DFT results

| Crystal | Case | Functional | Result |
|---|---|---|---|
| aqueous [Ce(C4H5NO4)(H2O)6]⁺ | tricapped trigonal prismatic, doublet, ligand bound by 1 amine N and 2 carboxyl O; ligand, in any protonation state: L-aspartate | B3LYP-D4/C-PCM with no outer waters | O-H bond length of the most positive H 0.970 Å; zero-point energy 633.2 kJ/mol; coordination number of Ce 9 |
| monocation [Hf(C4H3O6)(H2O)5]⁺ in water solution | dodecahedral, singlet, ligand bound by 1 alcohol O and 2 carboxyl O, protonated at alcohol O; ligand, in any protonation state: L-tartrate | B3LYP-D4/C-PCM with no outer waters | O-H bond length of the most positive H 0.971 Å; zero-point energy 537.1 kJ/mol; coordination number of Hf 8 |
| aqueous [Mn(NO3)2(H2O)4] | pentagonal bipyramidal, sextet, ligand bound by 3 O; ligand, in any protonation state: nitrate | B3LYP-D4/C-PCM with no outer waters | O-H bond length of the most positive H 0.971 Å; zero-point energy 336.4 kJ/mol; coordination number of Mn 7 |
| Zn(C6H15NO3)(H2O)2²⁺ (aq) | distorted octahedral, singlet, ligand bound by 3 alcohol OH and 1 amine N, protonated at coordinated alcohol O ×3; ligand, in any protonation state: triethanolamine | B3LYP-D4/C-PCM with no outer waters | O-H bond length of the most positive H 0.972 Å; zero-point energy 720.4 kJ/mol; coordination number of Zn 6 |
| neutral complex [Ru(NO3)2(OH)(H2O)3] in water | octahedral, doublet, ligand bound by 2 O; ligand, in any protonation state: nitrate | B3LYP-D4/C-PCM with no outer waters | O-H bond length of the most positive H 0.974 Å; zero-point energy 325.0 kJ/mol; coordination number of Ru 6 |
| La(C6H5O2)(H2O)8²⁺ (aq) | tricapped trigonal prismatic, singlet, ligand bound by 1 phenolic O, protonated at phenolic O; ligand, in any protonation state: catecholate | B3LYP-D4/C-PCM with no outer waters | O-H bond length of the most positive H 0.970 Å; zero-point energy 758.6 kJ/mol; coordination number of La 9 |
| Rh(C2H4NO2)(H2O)4²⁺ (aq) | octahedral, singlet, ligand bound by 1 amine N and 1 carboxyl O; ligand, in any protonation state: glycinate | B3LYP-D4/C-PCM with no outer waters | O-H bond length of the most positive H 0.975 Å; zero-point energy 460.1 kJ/mol; coordination number of Rh 6 |
| monocation [Mn(H2PO4)(OH)(H2O)4]⁺ in water solution | octahedral, quintet, ligand bound by 1 phosphoryl O, protonated at phosphoryl O ×2; ligand, in any protonation state: phosphate | B3LYP-D4/C-PCM with no outer waters | O-H bond length of the most positive H 0.972 Å; zero-point energy 396.9 kJ/mol; coordination number of Mn 6 |